DFT-r2SCAN gives La2Co3RuGe4 in P-4m2 a net magnetic moment μ of 0.2 μB per atom.